[ωB97M-V//ωB97X-D3(BJ)] gas-phase ion-pair formation e⁻ + Ta(NEtMe)2 → Ta(NEtMe)⁻ + NEtMe⁺ (rearranged) + e⁻ (remark: not checked against measurements): thermochemical threshold energy at 0 K = 8.94 eV
[transition-state theory on ωB97M-V//PBE0-D3(BJ)] the gas-phase reaction RuF6 + NH3 → RuF5(NH2) + HF (remark: not checked against measurements; the functionals disagree widely; spin-contaminated; the reactants first form a complex; the barrier from the reactants' complex may be much higher): log10 of the rate per molecule in s⁻¹ under 100 Pa of the co-reactant (400 °C) = 6.6
[r2SCAN+rVV10//rev-vdW-DF2] elementary step AlH(CH3)2Br* + TiBr3* → Al(CH3)2Br* + TiHBr3* on the Al-terminated (110) surface of γ-TiAl (remark: the same calculation in rev-vdW-DF2 missed its lab check; a bond is so stretched that an adsorbate may be little more than its pieces; the energy of spin polarization is rev-vdW-DF2's; close to its periodic image, so may depend on the cell's size; the barrier may be far too high, as the path may not begin at the reactant's lowest pose; only an estimate, as no saddle converged; the slab's lower magnetic state isn't used): activation barrier from the separately adsorbed reactants = 0.51 eV
[HSE] N on O's site in amorphous In-Zn oxide (In:Zn = 1:5), at an O site originally bonded to Zn at 2.08 Å, Zn at 2.08 Å, In at 2.20 Å, In at 2.31 Å (remark: a learned potential made the glass; not checked against measurements, and a related check on crystals missed; the RPA puts such levels lower in energy; one site in one model): transition level below conduction band (+1/-1) = 0.73 eV
[rev-vdW-DF2//r2SCAN+rVV10] bare Ru(0001) slab, reaction RuO4 → RuO3* + O* at a full inhibitor layer of pivalic acid (bound by tBuCOOH → C5H9O2* + ½ H2; 3.8 per nm²), 1.57 nm² of surface per supercell (remark: not checked against measurements; the inhibitors move aside, over an unknown barrier): reaction energy (from the separated reactants to the adsorbed products) = -4.88 eV
[ωB97X-D3(BJ)] the product complex of the gas-phase oxygen transfer Ir(acac)(CO)2 + N2O → IrO(acac)(CO)2 + N2, singlet; acac: acetylacetonate (remark: spin-contaminated): N-O distance (bond that the reaction breaks) = 3.11 Å, N-O Mayer bond order (bond that the reaction breaks) = 0.00, Ir-O distance (bond that the reaction forms) = 1.94 Å, Ir-O Mayer bond order (bond that the reaction forms) = 1.14
[ωB97M-V//PBE0-D3(BJ)] gas-phase reaction AlMeCl2 + H2O → AlMeCl(OH) + HCl (remark: not checked against measurements): reaction enthalpy at 298 K = 17.9 kJ/mol, Gibbs energy of reaction at 298 K and 1 bar = 18 kJ/mol, Gibbs energy of reaction at 500 K and 1 bar = 18 kJ/mol, Gibbs energy of reaction at 700 K and 1 bar = 17 kJ/mol
[GGA-PBEsol] polar orthorhombic (Pca21) ZrO2 with Ce on 12.5% of the cation sites, (001) film at +2% biaxial strain, one quasi-random Zr28Ce4O64 cell (remark: not checked against measurements): lattice constant a = 5.395 Å, lattice constant b = 5.204 Å, lattice constant c = 5.064 Å
[r2SCAN+rVV10] wz-Ga0.75Sc0.25N with a cation-site La concentration of 8.33%, cell relaxed to zero stress, single Ga32Sc12La4N48 SQS, all units switched together via the layered hexagonal phase: volume per cation site (at the transition state) = 24.73 Å³, c/a ratio (at the transition state) = 1.342, calculated band gap (at the transition state) = 1.68 eV
[vdW-DF2] CF3COOH on an otherwise clean Ir(111) surface, non-dissociative adsorption, θ = 0.98 nm⁻² (remark: the same calculation in r2SCAN+rVV10 missed its lab check): adsorption energy (negative if bound) = -0.07 eV
[r2SCAN+rVV10//rev-vdW-DF2] SiHCl2(a) → SiHCl(a) + Cl(a) on CoSi2(110)-Co/Si (remark: not checked against measurements): reaction energy (each species adsorbed separately) = -0.05 eV
[scalar-relativistic Hartree-Fock] an isolated pair of neutral F and As atoms, lowest electronic state found, classical scattering by the repulsive part of the potential, by centre-of-mass energy (remark: not checked against measurements): momentum-transfer cross section (at 100 eV) = 2.58 Å², momentum-transfer cross section (at 300 eV) = 1.57 Å², momentum-transfer cross section (at 1000 eV) = 0.735 Å², momentum-transfer cross section (at 3000 eV) = 0.331 Å²
[r2SCAN+rVV10] amorphous HfO2 with 6.7 OH per nm², reaction O-H* + HfCp(NMe2)3 → O-Hf(C5H5)(NMe2)2* + HNMe2 (HfCp(NMe2)3 = (cyclopentadienyl)tris(dimethylamido)hafnium) at a full inhibitor layer of 3-hexyne (bound by hexyne + H* → C6H11*; 2.5 per nm²), less one molecule per cell,, 1.19 nm² cell (remark: one patch of a glass that a learned potential made): reacting H-N distance at the transition state = 1.34 Å, reacting Hf-O distance at the transition state = 3.78 Å, reacting O-H distance at the transition state = 1.19 Å, reacting Hf-N distance at the transition state = 2.19 Å
[DD-RSH-CAM] fluorite calcium difluoride, point defect O_F (remark: this method missed its lab check on levels): emission width at 300 K (hole capture at charge -1) = 0.85 eV
[r²SCAN] amorphous phase of In-Ga-Zn-O with 2:3:1 cation stoichiometry, O atom (bonded to 2 Ga and 1 Zn; 3.05 Å from the defect) at an O vacancy (charge 0; the missing O was bonded to 1 In and 2 Ga; nearest metals In at 1.4 Å, Ga at 2.0 Å, Ga at 2.5 Å, Zn at 3.5 Å and Ga at 3.5 Å) (remark: not checked against measurements; a learned potential made the glass; with the core hole its sign may differ): initial-state O 1s binding-energy shift (relative to its element's mean in the defect-free film) = -0.24 eV, initial-state O 1s binding-energy shift (relative to the same atom without the defect) = 0.31 eV
[rev-vdW-DF2] SiH2Br2(ads) → SiHBr2(ads) + H(ads) on Si-terminated Mo3Si(110) (remark: this method missed its lab check; it probably has a faster way to split): activation barrier from the adsorbed reactant = 0.13 eV, energy of the transition state relative to the gas-phase reactant = -1.56 eV
[RPBE] SiO2 on Si(110), Si dangling bond (backed by three Si, a centre of the Pb family) near the interface, 0.9 Å into the Si from interface 1, total charge 0, reaction: Si• + H2O → Si-OH + H (remark: one path at one site in one model; the bonds that change differ from those named; the released atom ends up bonded, not free; not checked against measurements): reverse barrier = 0.88 eV
[HSE06 on r2SCAN geometries] amorphous Ga2O3, O atom (bonded to 3 Ga; 2.61 Å from the defect) at interstitial H (charge +1; as a hydroxyl; nearest metals Ga at 2.3 Å, Ga at 2.6 Å, Ga at 2.7 Å, Ga at 2.8 Å and Ga at 2.9 Å) (remark: such values missed their lab check; a learned potential made the glass; includes a lasting rearrangement of the glass): quadrupole coupling C_Q of ¹⁷O = 5.90 MHz
[r²SCAN] silicon(IV) oxide (space group P3_121, trigonal), α-quartz structure, uniaxial strain perpendicular to the (11-20) plane, in-plane lattice parameters fixed: true tensile stress (at 15.8% tensile strain) = 21.8 GPa, true tensile stress (at 16.5% tensile strain) = 23.3 GPa, true tensile stress (at 18% tensile strain) = 26.2 GPa, true tensile stress (at 21% tensile strain) = 31.5 GPa, true tensile stress (at 24% tensile strain) = 36.1 GPa, true tensile stress (at 27% tensile strain) = 40.2 GPa
[r2SCAN+rVV10//rev-vdW-DF2] Mo((CH3)3CN)2(N(CH3)2)2 adsorbed on Mo(321) precovered with 5.4 Al per nm², slab area 1.67 × 10⁻¹⁴ cm² per cell (remark: the same calculation in rev-vdW-DF2 missed its lab check on clean surfaces; an adsorbed state may be short-lived): change in adsorption energy from the clean surface (positive if weaker) = 1.89 eV
[ωB97M-V/SMD//B3LYP-D4] reaction of Si(CH3)2(NH2)–NHSiH3 (model compound for SiCN) with HF and the H3O⁺ ion that cleaves the Si–N linkage in water, with 3 extra water molecules treated explicitly, 1 mol L⁻¹ preassembled etchant, via an associative pathway (remark: this method missed its lab check; ωB97M-V's Si-N barriers are far below those from measured etch rates): Gibbs energy barrier at 25 °C (largest rise from the reactants or any minimum reached first) = 27.2 kJ/mol, log10 of the Eyring rate per bond in s⁻¹ (25 °C, 1 mol/L of preassociated etchant) = 8.0
[LC-ωPBE-D3(BJ)/SMD//B3LYP-D4] the aqueous cleavage of the Ge-H bond of GeH(SiH3)(OH)-H (a cluster model of SiGe) by OH⁻, 3 further explicit waters, etchant at 1 mol/L, an alternative to the lowest path found, associative path (remark: this method missed its lab check; ωB97M-V's barriers for Ge and SiGe are far above those from measured etch rates): Gibbs energy barrier at 25 °C (largest rise from the reactants or any minimum reached first) = 115.9 kJ/mol
[optB88-vdW//rev-vdW-DF2] reaction 27/4 RhSi(s) + [RhCl3]2(g) → 7/4 Rh5Si3(s) + 3/2 SiCl4(g) (remark: this method missed its lab check, putting depositions too far uphill): electronic reaction energy = -7.13 eV, reaction free energy with each gas at 1 bar (200 °C) = -7.37 eV, reaction free energy with each gas at 1 bar (300 °C) = -7.42 eV, reaction free energy with each gas at 1 bar (400 °C) = -7.46 eV
[r2SCAN on HSE06 geometries] 4H-carborundum (space group P6_3mc, hexagonal), point defect In_Si, 4H polytype, charge 0, spin 1/2, on the hexagonal site of Si, about C1 symmetry, nucleus: Si with 4 C at 1.86 to 1.89 Å, 5.01 Å from the atom with the most spin (remark: rough, as it's sensitive to the k-mesh; the isotropic part lacks core polarization): isotropic ²⁹Si hyperfine coupling a = 14.7 MHz, axial ²⁹Si hyperfine coupling b (A∥ = a + 2b) = -2.39 MHz
[LAK on r2SCAN geometries] InGaZnO4 in the amorphous phase, O atom (bonded to 2 In and 2 Zn; 2.78 Å from the defect) at an O vacancy holding one H (charge -1; as H on metal; the missing O was bonded to 1 In and 2 Ga; nearest metals Ga at 1.5 Å, Zn at 1.6 Å, Zn at 2.3 Å, Ga at 2.5 Å and Ga at 3.0 Å) (remark: such values missed their lab check; a learned potential made the glass; metals trap two of the electrons, and in HSE06 such forms are almost never as stable as charge +1): quadrupole coupling C_Q of ¹⁷O = 2.07 MHz
[r2SCAN with spin–orbit coupling] rock-salt YS (space group Fm-3m) (remark: not checked against measurements): squared Drude plasma energy = 47.4 eV²
[r2SCAN+rVV10//rev-vdW-DF2] NH2* on Rh(111), slab area 1.01 × 10⁻¹⁴ cm² per cell (remark: a forced packing, past saturation; the slab's lower magnetic state isn't used): mean formation energy per adsorbate (15.9 per nm², against NH3(g) and H2(g)) = 0.86 eV
[r2SCAN+rVV10] Si(111), with one H on each top Si atom, etch step (*Si)SiH2(OH) + H(g) → *Si• + SiH3(OH)(g) (H• breaking the last Si-Si back bond), 1.15 nm² cell: zero-point correction to the reaction energy (from the separated reactants to the separated products) = 0.17 eV
[r2SCAN on r2SCAN+rVV10 geometries] free-standing α-Al2O3(10-10) slab (corundum, R-3c) with 12 cation layers, clean surfaces, biaxial strain ε = +2%, indices of the 4.8 × 4.8 × 13.0 Å bulk cell (remark: not checked against measurements): surface energy (mean of both faces, relative to the equally strained crystal) = 2.33 J/m2, energy relative to the bulk α (corundum, R-3c) phase without strain = 412.4 meV per cation, energy of the equally strained crystal that it was cut from relative to the bulk α (corundum, R-3c) phase without strain = 23.7 meV per cation, magnitude of the difference between its faces' vacuum levels = 0.00 eV
[r2SCAN-D4/SMD//B3LYP-D4 with 12 explicit outer waters] aqueous equilibrium [Ce(H2O)9]⁴⁺ + F⁻ ⇌ [CeF(H2O)7]³⁺ + 2 H2O (remark: the same calculation in ωB97M-V/SMD missed its lab check; the method's mean absolute error on like measurements is 1.9 log units): log10 of the binding constant at 25 °C = 6.9
[HSE] nitrogen vacancy near the SiO2/GaN(1-100) interface, 4.4 Å into the GaN from interface 2, site bonded to 4 Ga (remark: one site in one model; this method missed its lab check): transition level above valence band of GaN (+3/+1) = 0.35 eV, transition level below conduction band of GaN (+3/+1) = 2.86 eV, transition level above valence band of amorphous SiO2 (+3/+1) = 1.62 eV, transition level below conduction band of amorphous SiO2 (+3/+1) = 5.85 eV, transition level above valence band of GaN (+1/0) = 2.97 eV, transition level below conduction band of GaN (+1/0) = 0.24 eV
[harmonic transition-state theory on RPBE//rev-vdW-DF2] reaction cyclo[CH(SiH2)CHCHCHCH]* → cyclo[CH(SiH)CHCHCHCH]* + H* on Si-terminated hexagonal MoSi2(10-11): log10 of the forward rate constant in s⁻¹ (200 °C) = 13.0, log10 of the forward rate constant in s⁻¹ (300 °C) = 13.1, log10 of the forward rate constant in s⁻¹ (400 °C) = 13.1, log10 of the backward rate constant in s⁻¹ (300 °C, per site at unit coverages) = 7.5